First-principles data

We ran HSE on a Ge DB (Ge_2Si back-bonded) near SiO2/relaxed Si0.25Ge0.75(001) (0.5 Å into the Si0.25Ge0.75 from interface 2, total charge 0, reaction: Ge• + H2 → Ge-H + H) (remark: one path at one site in one model; the released atom ends up bonded, not free; this method missed its lab check) and found that its energy at the top of the minimum-energy path relative to the unreacted neutral dangling bond and isolated H2 is 1.06 eV, its EFS relative to neutral DB + H2(g) is 0.03 eV and its ΔE(∞), reactants and products each at infinite separation is 1.26 eV.

When a Ge dangling bond with mixed back-bonding (two Si, one Ge) near SiO2-covered relaxed Si0.5Ge0.5(001) (0.5 Å into the Si0.5Ge0.5 from interface 2, total charge 0, reaction: Ge• + H2 → Ge-H + H) is calculated with LC-ωPBE (remark: one path at one site in one model; the released atom ends up bonded, not free; the same calculation in HSE06 missed its lab check), the energy at the top of the minimum-energy path relative to the unreacted neutral dangling bond and isolated H2 is 1.36 eV, the EFS relative to neutral DB + H2(g) is -0.13 eV and the ΔE(∞), reactants and products each at infinite separation is 1.09 eV.

We ran RPBE on a two-Si-backed N dangling-bond trap near Si3N4 on polar-face GaN (5.5 Å into the amorphous Si3N4 from interface 1, the Ga face, (0001), of GaN against Si3N4, total charge 0, reaction: N• + H2 → N-H + H) (remark: one path at one site in one model; the released atom ends up bonded, not free; not checked against measurements) and found that its energy at the top of the minimum-energy path relative to the unreacted neutral dangling bond and isolated H2 is 1.48 eV, its EFS relative to neutral DB + H2(g) is 0.45 eV and its ΔE(∞), reactants and products each at infinite separation is 0.25 eV.

We ran RPBE on an N DB with three Ga back bonds near the SiO2/GaN interfaces on the polar faces (1.0 Å into the GaN from interface 2, the N face, (000-1), of GaN against SiO2, total charge 0, reaction: N• + H2 → N-H + H) (remark: one path at one site in one model; not checked against measurements) and found that its energy at the top of the minimum-energy path relative to the unreacted neutral dangling bond and isolated H2 is 1.36 eV and its ΔE(∞), reactants and products each at infinite separation is 0.21 eV.

When a near-interface C dangling bond with three Si back-bonds at Al2O3/4H-SiC(0001) (0.9 Å into the 4H-SiC from interface 2, the C face, (000-1), of 4H-SiC against Al2O3, total charge 0, reaction: C• + H2 → C-H + H) is calculated with r²SCAN (remark: one path at one site in one model; the released atom ends up bonded, not free; the same calculation in HSE06 missed its lab check), the energy at the top of the minimum-energy path relative to the unreacted neutral dangling bond and isolated H2 is 0.90 eV and the ΔE(∞), reactants and products each at infinite separation is 0.45 eV.

We ran r2SCAN+rVV10 on a Si dangling bond (backed by two Si and one O) near the interface of HfO2/nitrided SiO2 on Si(001) (0.4 Å into the Si from interface 4, the lower (001) face of Si against SiO2, total charge 0, reaction: Si• + H2 → Si-H + H) (remark: one path at one site in one model; the released atom ends up bonded, not free; more than one step, with one saddle converged; the same calculation in HSE06 missed its lab check) and found that its energy at the top of the minimum-energy path relative to the unreacted neutral dangling bond and isolated H2 is 0.84 eV.

We ran HISS on an N dangling bond (backed by two Ga and one Al) near the interface of Si3N4 on the polar faces of Al0.25Ga0.75N (1.0 Å into the Al0.25Ga0.75N from interface 2, the N face, (000-1), of Al0.25Ga0.75N against Si3N4, total charge 0, reaction: N• + H2 → N-H + H) (remark: one path at one site in one model; the dangling bond's spin starts on another atom; the bonds that change differ from those named; the released atom ends up bonded, not free; an end point may not be fully relaxed; more than one step, with one saddle converged; not checked against measurements) and found that its energy at the top of the minimum-energy path relative to the unreacted neutral dangling bond and isolated H2 is 0.80 eV.

We ran RPBE on a three-Ga-backed N dangling-bond trap near the Al2O3-on-Al0.25Ga0.75N(0001) interface (1.0 Å into the Al0.25Ga0.75N from interface 2, the N face, (000-1), of Al0.25Ga0.75N against Al2O3, total charge 0, reaction: N• + H2 → N-H + H) (remark: one path at one site in one model; a doubtful saddle; no saddle lies above both ends; not checked against measurements) and found that its energy at the top of the minimum-energy path relative to the unreacted neutral dangling bond and isolated H2 is 0.97 eV.

When near-interface trivalent silicon (two Si back bonds, one O back bond), HfO2 on Si(001) (0.4 Å into the Si from interface 1, the upper (001) face of Si against HfO2, total charge 0, reaction: Si• + H2 → Si-H + H) is calculated with HISS (remark: one path at one site in one model; the released atom ends up bonded, not free; an end point may not be fully relaxed; more than one step, with one saddle converged; the same calculation in HSE06 missed its lab check), the energy at the top of the minimum-energy path relative to the unreacted neutral dangling bond and isolated H2 is 0.95 eV.